r2SCAN-L gives the (110) surface plane of barium hexafluorosilicate in #225 (15.1 Å film) an electron affinity of 1.82 eV.